Simulation summary

wet-etch step in which HF in water breaks the Ga-As bond of the GaAs cluster model Ga(OH)2(H2O)-AsH2, no further explicit waters, etchant at 1 mol/L, a path on which the metal first binds the new group; r2SCAN-D4/SMD//B3LYP-D4 (remark: this method missed its lab check; includes the metal's uptake of water; the metal may hold too few waters); G_rel of the reactant complex (RC) at 25 °C, with the infinitely separated reactants set to zero -20.6 kJ/mol; Gibbs free energy of the first transition state (Ga–F formation, Ga–O cleavage and H transfer) relative to the separated reactants at 25 °C 13.3 kJ/mol; Gibbs energy change at 25 °C from the separated reactants to the first intermediate (bond uncleaved, metal bearing a new group other than water) -45.4 kJ/mol; relative Gibbs energy of TS2 (2 H transfers, 25 °C, separated reactants = 0) 28.6 kJ/mol; Gibbs energy of the 2nd intermediate with respect to the infinitely separated reactants at 25 °C (bond retained, new group other than water coordinated to the metal) -19.1 kJ/mol; Gibbs free energy of the product complex relative to the separated reactants at 25 °C -22.3 kJ/mol
aqueous cleavage of the Si-H bond of Si-H on the dimer of a nine-atom cage cut from Si(100) and capped with H (a cluster model of silicon) by F⁻ with NH4⁺, 3 further explicit waters, etchant at 1 mol/L, its parts already together, associative path; ωB97M-V/C-PCM//B3LYP-D4 (remark: this method missed its lab check); G_rel of the reactant complex (RC) at 25 °C, with the infinitely separated reactants set to zero 38.4 kJ/mol; ΔG_TS1 relative to the sum of the isolated reactants (Si–F bond making, T = 25 °C) 68.5 kJ/mol; Gibbs free energy of the intermediate (adduct) relative to the separated reactants at 25 °C 56.8 kJ/mol; free energy of the Si–H cleavage/H-transfer transition state TS2 at 25 °C relative to the reactants at infinite separation 121.4 kJ/mol; Gibbs free energy of the product complex relative to the separated reactants at 25 °C -11.0 kJ/mol
wet-etch step in which H3PO4 in water breaks the Ti-O bond of the TiO2 cluster model Ti(OH)2F-OTi(OH)3, 3 further explicit waters, etchant at 1 mol/L, a path on which the metal first binds the new group; ωB97M-V/C-PCM//B3LYP-D4 (remark: this method missed its lab check; includes the metal's uptake of water; the metal may hold too few waters; forms with a further bridge, which can be much lower, were left out); G_rel of the reactant complex (RC) at 25 °C, with the infinitely separated reactants set to zero -42.9 kJ/mol; ΔG_TS1 relative to the sum of the isolated reactants (Ti–O bond making, T = 25 °C) -24.6 kJ/mol; Gibbs energy change at 25 °C from the separated reactants to the first intermediate (bond uncleaved, metal bearing a new group other than water) -67.7 kJ/mol; relative Gibbs energy of TS2 (2 H transfers, 25 °C, separated reactants = 0) -4.5 kJ/mol; Gibbs energy of the 2nd intermediate with respect to the infinitely separated reactants at 25 °C (bond retained, new group other than water coordinated to the metal) -48.1 kJ/mol; Gibbs free energy of the product complex relative to the separated reactants at 25 °C -19.3 kJ/mol
the aqueous oxidation of the Ge-H bond of Ge(GeH3)(SiH3)2-H (a cluster model of SiGe) by HO2⁻, 3 further explicit waters, etchant at 1 mol/L, one-step oxidation; ωB97M-V/SMD//B3LYP-D4 (remark: this method missed its lab check); G_rel of the reactant complex (RC) at 25 °C, with the infinitely separated reactants set to zero 16.4 kJ/mol; Gibbs free energy of the product complex relative to the separated reactants at 25 °C -326.8 kJ/mol
H2SO5-induced oxidation in water of the Si–Ge linkage in a SiH2(OH)–GeH3 cluster representing SiGe, 3 further explicit waters, etchant at 1 mol/L, its parts already together, multistep oxidation; ωB97M-V/SMD//B3LYP-D4 (remark: this method missed its lab check); G_rel of the reactant complex (RC) at 25 °C, with the infinitely separated reactants set to zero 18.2 kJ/mol; Gibbs free energy of the intermediate (adduct) relative to the separated reactants at 25 °C 39.9 kJ/mol; Gibbs energy of the second transition state relative to the separated reactants (Si-O forms, Ge-O forms, Si-Ge breaks, O-O breaks and H transfer, 25 °C) 91.2 kJ/mol; Gibbs free energy of the product complex relative to the separated reactants at 25 °C -456.3 kJ/mol
aqueous-phase hydrolysis of the Zr-O linkage by water in the ZrF3-OZr(OH)3 cluster representing ZrO2, 3 further explicit waters, in pure water, hydrolysis; ωB97M-V/C-PCM//B3LYP-D4 (remark: this method missed its lab check; includes the metal's uptake of water; the metal may hold too few waters; forms with a further bridge, which can be much lower, were left out); G_rel of the reactant complex (RC) at 25 °C, with the infinitely separated reactants set to zero -160.6 kJ/mol; relative Gibbs free energy of the Zr–O cleavage TS at 25 °C (separated reactants = 0) -99.0 kJ/mol
In-O bond scission in In(OH)2(H2O)-OSi(OH)3 (In silicate cluster model) by H2O2 in water without O-O bond cleavage, 3 further explicit waters, etchant at 1 mol/L, a path on which the metal first binds the new group; LC-ωPBE-D3(BJ)/SMD//B3LYP-D4 (remark: this method missed its lab check; includes the metal's uptake of water; the metal may hold too few waters; forms with a further bridge, which can be much lower, were left out); G_rel of the reactant complex (RC) at 25 °C, with the infinitely separated reactants set to zero -28.1 kJ/mol; ΔG_TS1 relative to the sum of the isolated reactants (In–O bond making, T = 25 °C) -4.8 kJ/mol; Gibbs energy change at 25 °C from the separated reactants to the first intermediate (bond uncleaved, metal bearing a new group other than water) -7.7 kJ/mol; relative Gibbs energy of TS2 (2 H transfers, 25 °C, separated reactants = 0) -6.0 kJ/mol; Gibbs energy of the 2nd intermediate with respect to the infinitely separated reactants at 25 °C (bond retained, new group other than water coordinated to the metal) -17.5 kJ/mol; free energy of the third transition state (2 hydrogen transfers) relative to the isolated reactants at 25 °C 3.9 kJ/mol
the aqueous cleavage of the Si-O bond of Si(OH)F2-OSiH3 (a cluster model of SiO2) by OH⁻, no further explicit waters, etchant at 1 mol/L, associative path; DLPNO-CCSD(T)/CBS//B3LYP-D4 plus ωB97M-V/SMD solvation (remark: this method missed its lab check; with so few waters the separated reactants lie too high, so the etchant seems too reactive); G_rel of the reactant complex (RC) at 25 °C, with the infinitely separated reactants set to zero -83.6 kJ/mol; ΔG at 25 °C from the separated reactants to the first transition state (Si–O bond formation with hydrogen transfer) -7.7 kJ/mol; Gibbs free energy of the intermediate (adduct) relative to the separated reactants at 25 °C -107.1 kJ/mol; free energy of the second transition state (Si–O bond breaking) relative to the isolated reactants at 25 °C -39.8 kJ/mol; Gibbs free energy of the product complex relative to the separated reactants at 25 °C -72.1 kJ/mol